| crystal | space group | method | volume per atom [Å3/atom] |
|---|---|---|---|
| Ba1 Ga2 Ni1 | R-3m, rhombohedral | PBEsol | 21.9 |